First-principles data

formula; space group; system; observed; method; remark; result
Ca3Ga2P4; C2/c; -; -; r²SCAN0; -; volume 22 Å³ per atom
Ta3Nb5Pt2; Amm2; +2.4% shear strain between [010] and [100]; -; PBEsol; -; lowest optical phonon at the zone centre (negative if imaginary) 47.21 cm⁻¹
Al₄NP₂Sb; P3m1; -; -; HSE06; -; formation energy -0.4 eV per atom
ordered In₀.₇₅Al₀.₂₅As₀.₇₅Sb₀.₂₅; Pmm2; -; -; BEEF-vdW; without LO-TO splitting; highest zone-center phonon frequency 317 cm⁻¹
Zr₂Pd₃Ag; P4mm; -; -; PBEsol; -; formation energy -0.7 eV per atom
AgCuGa2O4; P-6m2; -3.6% biaxial strain in the (0001) plane; -; r2SCAN; without LO-TO splitting; highest zone-center phonon frequency 759 cm⁻¹
HfCuGaAl; Pmmm; -; -; N12; without LO-TO splitting; highest zone-center phonon frequency 329 cm⁻¹
Sr₂Ca₂AsS₂Cl; Imm2; -; -; WC; -; formation energy -2.1 eV per atom
Ga₄NP₂As; I4̄2m; sheared by +3.6% between the [110] and [001] axes; -; PBEsol; -; "energy relative to the unstrained cell 5.496 meV/atom; shear stress 2.715 GPa"
Ca₄Au₂BiP; P2/m; -; -; PET-OMat-S (machine-learned potential); without LO-TO splitting; highest zone-center phonon frequency 218 cm⁻¹
V10InGa; C2/m; +2% biaxial strain in the (100) plane; -; HSE06; -; volume 14 Å³ per atom
PdAuAgIn; I4̄m2; (100) plane strained biaxially by -3.6%; -; PBEsol; without LO-TO splitting; highest zone-center phonon frequency 186 cm⁻¹
PdPt₂Sb₂; R3̄m; -; -; optB86b-vdW; -; theoretical band gap 0.0 eV
Mg₂YAg; F4̄3m; -; -; optB86b-vdW; -; theoretical band gap 0.0 eV
BaMn₂Bi₂; I4/mmm; at 0.5 GPa; -; PBEsol; -; lowest optical phonon at the zone centre (negative if imaginary) 45.62 cm⁻¹
PdIn; Pm-3m; -1% biaxial strain in the (111) plane; -; PET-MAD-S 1.6 (machine-learned potential); -; "energy relative to the unstrained cell 2.309 meV/atom; mean in-plane stress, positive in tension -2.090 GPa"
MgScCo₃Ni; R3m; -; -; PBEsol; -; net magnetic moment 0.5 μB per atom
YScIn2N4; P4/mmm; +3.6% biaxial strain in the (001) plane; -; r2SCAN; without LO-TO splitting; highest zone-center phonon frequency 554 cm⁻¹
AcF₂I; P3̄m1; uniaxially strained by -2.4% along [11̄00]; -; rVV10; -; volume 24 Å³ per atom
CrB-type ZrAl; Cmcm; -; -; HSE06; -; volume 20 Å³ per atom
NaAsTi₂O₆; C2/m; -; -; r²SCAN+D3(BJ)-ATM; -; hole mass (harmonic mean over directions) 1.489 m_e
AgPdAl₂; Fm3̄m; -; -; r2SCAN; -; "electron-phonon coupling constant λ 0.332; electrons' mean free path at 300 K 17.94 nm"
AlB2-type MnB₂; -; sheared by +3.38% between the [0001] and [112̄0] axes; unstrained MnB2 (AlB2 type, P6/mmm): saturation moment per atom = 0.0833 μB (bulk magnetic measurements); PBEsol; -; net magnetic moment 0.0 μB per atom
cubic AlAs; -; uniaxially strained by +3% along [110]; -; optB88-vdW; -; "energy relative to the unstrained cell 6.549 meV/atom; uniaxial stress, positive in tension 2.963 GPa"
NbW3Si8; Pmmm; -; -; HSE06; -; formation energy -0.4 eV per atom
Pt₂Cu; P6₃/mmc; -; -; PBEsol; -; resistivity at 300 K 6 μΩ cm
ordered MgSe₀.₅Te₀.₅; P4̄m2; -; -; PBEsol on HSE06 bands + spin-orbit coupling; -; "electron mobility at 300 K (mean over directions) 288.4 cm²/(V s); electron mobility at 300 K (in the basal plane) 279.3 cm²/(V s); electron mobility at 300 K (along c) 306.6 cm²/(V s); hole mobility at 300 K (mean over directions) 42.92 cm²/(V s); hole mobility at 300 K (in the basal plane) 53.35 cm²/(V s); hole mobility at 300 K (along c) 22.06 cm²/(V s)"
VTaGe₄; C2/m; at 20 GPa; -; r²SCAN+SOC; -; density of states within about 0.2 eV of the Fermi level 0.289 states/eV per atom
MgSn₂Zn₄O₇; R3m; -; -; MACE-MPA-0 (machine-learned potential); without LO-TO splitting; highest zone-center phonon frequency 552 cm⁻¹
Li2CaOSe; P4/mmm; -; -; PBEsol; without LO-TO splitting; highest zone-center phonon frequency 413 cm⁻¹
Hf2Zr2CN3; P3m1; -; -; SevenNet-l3i5 (machine-learned potential); without LO-TO splitting; highest zone-center phonon frequency 700 cm⁻¹
RbAlO₂; I4̄2d; -; -; HSE06+BSE; -; refractive index at 589 nm with excitons 1.744